Simulation summary

[a mean-field microkinetic model on r2SCAN+rVV10//rev-vdW-DF2 (worse than guessing on published processes)] thermal ALD of MoSi2 on Si-terminated tetragonal MoSi2(112) from Mo(N(CH3)2)4, then SiHCl3, then H2, doses: 10 Pa for 2 s then 100 Pa for 10 s then 100 Pa for 10 s, with 5 s purges (remark: this model missed its lab check; growth from the precursor alone may be false; the model has no sink for the precursor's carbon, so any that stays limits growth; no growth of MoSi2, with solid Si3N4 favoured; that may be false, as this functional puts deposition too far uphill): net Mo growth per cycle (100 °C) = 0.00 atoms/nm², net Si growth per cycle (100 °C) = 0.00 atoms/nm²
[a mean-field microkinetic model on rev-vdW-DF2 (worse than guessing on published processes)] thermal atomic layer deposition of Mo on Mo(110) from Mo(C6H6)2 and CH3CH(CH3)OH, with Mo(C6H6)2 dosed first, doses: 10 Pa for 2 s then 100 Pa for 10 s, with 5 s purges (remark: this model missed its lab check; the model has no sink for the precursor's carbon, so any that stays limits growth; no growth of Mo, with solid C favoured; that may be false, as this functional puts deposition too far uphill; the precursor alone deposits more if its residues can form a compound): net Mo growth per cycle (400 °C) = 0.00 atoms/nm²
[a mean-field microkinetic model on RPBE//rev-vdW-DF2 (worse than guessing on published processes)] thermal ALD cycle MoF5 → purge → SiH3CH3 → purge for Mo3Si on the Si-terminated (110) surface of Mo3Si, doses: 10 Pa for 2 s then 100 Pa for 10 s, with 5 s purges (remark: this model missed its lab check; growth from the precursor alone may be false; saturation is unsure, as dense layers rebuild the surface; self-limited growth, with solid C favoured): net Mo growth per cycle (200 °C) = 0.82 atoms/nm², net Si growth per cycle (200 °C) = 0.16 atoms/nm²